Simulation summary

rev-vdW-DF2 run on MoCl* dissociation to Mo* and Cl* on the Mo(110) surface (remark: this method puts whole depositions too far uphill) finished: reaction energy (each species adsorbed separately) = -0.30 eV
RPBE//rev-vdW-DF2 run on reaction [CH3][N]1[SiH]2[N]([CH3])[C]12[CH3]* → cyclo[C(CH3)(NCH3)N(CH3)SiH]* on Ir(111) (remark: not checked against measurements; a pose with a barely broken bond is lower; a bond is so stretched that an adsorbate may be little more than its pieces) finished: reaction energy (each species adsorbed separately) = 0.40 eV
r2SCAN+rVV10 run on SiO₂ (amorphous, low density), reaction Si-O + H2O → Si-OH + H-O of one molecule with one Si-O bond, one bond chosen as representative, 1.61 Å long, coordination 4 O at the attacked Si and 2 Si at the leaving O, angle at that O 146° (remark: this method missed its lab check on reaction energies; the glass is a bond-switching model) finished: reaction energy (from the free gas and the empty glass, negative if favourable) = 0.34 eV
r2SCAN+rVV10 run on clean copper (111) surface, reaction [C6H5S]* + HfCp(NMe2)3 → NMe2* + [C6H5S]Hf(C5H5)(NMe2)2 (HfCp(NMe2)3 = (cyclopentadienyl)tris(dimethylamido)hafnium) at a full inhibitor layer of benzenethiol (bound by PhSH → C6H5S* + ½ H2; 5.4 per nm²), less one molecule per cell,, 1.48 nm² of surface per supercell (remark: not checked against measurements; a surface atom is drawn up, over an unknown barrier) finished: reaction energy (from the separated reactants to the adsorbed products) = 1.57 eV
rev-vdW-DF2 run on the reaction cyclo[CCHCH(O)CHCH]* → cyclo[CCCH(O)CHCH]* + H* on Ru(10-11) (remark: not checked against measurements) finished: reaction energy (each species adsorbed separately) = 0.25 eV
rev-vdW-DF2//r2SCAN+rVV10 run on clean tungsten (110) surface, reaction [S]* + ZrCl4 → Cl* + [S]ZrCl3* at a full inhibitor layer of butanethiol (bound by BuSH → C4H9* + S* + ½ H2; 2.7 per nm²), 1.48 nm² of surface per supercell (remark: not checked against measurements) finished: reaction energy (from the separated reactants to the adsorbed products) = -0.61 eV, reaction energy (from the separated reactants to the separated products) = 3.99 eV
RPBE//rev-vdW-DF2 run on SiN(C(CH₃)(NCH₃))(CH₃)* → Me-amd* + Si* on Rh(111), Me-amd: N,N'-dimethylacetamidinate (remark: not checked against measurements) finished: reaction energy (each species adsorbed separately) = 0.24 eV
rev-vdW-DF2 run on the reaction MoCl3* → MoCl2* + Cl* on Mo/Si-terminated tetragonal MoSi2(110) (remark: this method puts whole depositions too far uphill) finished: reaction energy (each species adsorbed separately) = -0.01 eV
RPBE//r2SCAN+rVV10 run on otherwise H-covered Si(001)-2×1 with rebonded SB steps, reaction PH2* + H* → PH* + H2(g) (elimination from an adsorbed fragment; the group's H leaves with the other site's H) at two neighbouring rebonded atoms at a step's foot (Si-PH2 and Si-H), 4.73 nm² cell (remark: not checked against measurements) finished: reaction energy (to the separated products, at the best site found) = 1.21 eV
optB88-vdW//rev-vdW-DF2 run on reaction Ti(CH3CH(CH3)O)2* → Ti(CH3CH(CH3)O)* + CH3CH(CH3)O* on N/Ti-terminated TiN(100) (remark: this method puts whole depositions too far uphill) finished: reaction energy (each species adsorbed separately) = 1.84 eV
RPBE//rev-vdW-DF2 run on AlH(CH₃)₂(ads) → AlH(CH₃)(ads) + CH₃(ads) on θ-CuAl₂(001) (Al termination, acetylacetonate precoverage 2.2 nm⁻²), 1.83 nm² cell, acac: acetylacetonate (remark: this method puts whole depositions too far uphill; the surface itself rearranges; the layer rearranges into a lower form than its reference; the layer rearranges into a higher form than its reference, and a lower one may exist; the layer has a lower arrangement that the search missed) finished: reaction energy (each species adsorbed separately) = 0.36 eV
rev-vdW-DF2//r2SCAN+rVV10 run on bare surface of amorphous HfO₂, reaction MoO2Cl2 → MoO2Cl* + Cl* (dissociative adsorption), simulation box cross-sectional area: 1.19 nm2 (remark: not checked against measurements; one patch of a glass that a learned potential made) finished: reaction energy (from the separated reactants to the product) = -2.44 eV, reaction energy (from the separated reactants to the product, at the best site found) = -3.29 eV
r2SCAN+rVV10//rev-vdW-DF2 run on breakdown of Al(C₂H₅)₂ already adsorbed on Al/Co-terminated CoAl(110) into Al(C₂H₅)* and C₂H₅* (remark: this method puts whole depositions too far uphill; the slab's lower magnetic state isn't used) finished: reaction energy (each species adsorbed separately) = -0.52 eV
rev-vdW-DF2 run on reaction of adsorbed Ti(CH₃)Cl₃ with adsorbed AlH₃ to give adsorbed Ti(CH₃)Cl₂ and adsorbed AlH₃Cl on Al-terminated γ-TiAl(110) (remark: this method puts whole depositions too far uphill; a bond is so stretched that an adsorbate may be little more than its pieces) finished: reaction energy (each species adsorbed separately) = -0.12 eV